1. ordered AlAs<sub>0.25</sub>P<sub>0.75</sub> in P-43m: RPBE empirically estimated Vickers hardness 6.816 GPa, v<sub>L</sub> (polycrystal) 7.193 km s⁻¹, transverse elastic wave velocity in the polycrystal 4.155 km s⁻¹, Debye characteristic temperature from elastic data 490.9 K
2. LiNbO2 in P63/mmc, (11-20) surface, 4.3 Å film: GGA-PBEsol surface energy per unit area 2.39 J/m2
3. H<sub>4</sub>Pb<sub>2</sub>CuO<sub>4</sub>Br<sub>2</sub> in P4mm: PBE+U magnetic moment per atom 0.08 μB per atom
4. TiCrN<sub>2</sub> in P4/mmm, neutral missing Cr atom (V<sub>Cr</sub>), 32-atom cell: GGA-PBE average nearest-neighbor outward relaxation at the defect site 0.075 angstrom, maximum host-atom displacement 0.089 angstrom
5. Fe2Ni3 in Immm, (001) surface, 12.6 Å film: PET-OMat-S (machine-learned potential) surface energy per unit area 2.45 J/m2
6. LaCoSi in P4/nmm: SevenNet-0 (machine-learned potential) volume 20.1 Å^3/atom
7. L12 TiNi<sub>3</sub> in Pm-3m, (111)-oriented surface, 8.2 Å film: r2SCAN meta-GGA surface energy per unit area 2.37 J/m2
8. ordered AlAs<sub>0.5</sub>Sb<sub>0.5</sub> in R3m, (11-20)-oriented surface, 6.3 Å film: SCAN ionization potential 5.25 eV
9. WAlBi in I4mm, (100) surface, 7.0 Å film: WC electron work function 4.07 eV
10. Hf3AlN in Cmcm, O substituting for N, 1 in 6: rSCAN density of states within about 0.4 eV of the Fermi energy 0.438 states/eV per atom
11. Ti4BNS2 in P-3m1, As on the N site, 1 out of 4: GGA-PBE density of states within about 0.4 eV of the Fermi energy 0.362 states/eV per atom
12. diamond-cubic Ge in Fd-3m, (110) surface, 8.0 Å film, hydrogen-capped: GGA-PBEsol ionization potential 4.42 eV
13. cubic strontium fluoride, (111)-oriented surface, 13.3 Å film: GGA-PBEsol electron affinity (EA) 1.26 eV
14. ordered PbS<sub>0.8</sub>Se<sub>0.2</sub> in R-3m: PET-MAD-S 1.6 (machine-learned potential) polycrystalline shear modulus in the Voigt-Reuss-Hill approximation 26.34 GPa, VRH-averaged elastic modulus E 68.06 GPa, single-crystal elastic constant C11 88.23 GPa, single-crystal elastic constant C12 31.57 GPa, single-crystal elastic constant C13 44.03 GPa, single-crystal elastic constant C33 75.12 GPa
15. LaAu<sub>3</sub> in P6<sub>3</sub>/mmc, (0001)-oriented surface, 7.1 Å film: GGA-PBEsol electron work function 3.74 eV
16. cubic Ag2O in Pn-3m, (111) surface, 5.4 Å film: GGA-PBEsol electron affinity (EA) 4.66 eV